Calculated properties

[HISS] ordered MgSe0.5Te0.5(11-20) slab (#166), 8.0 Å film: theoretical energy band gap = 2.27 eV
[PBEsol] NaBa2RuO6 (#225): min. optical phonon freq. at Γ (imag. as negative) = -59.58 cm^-1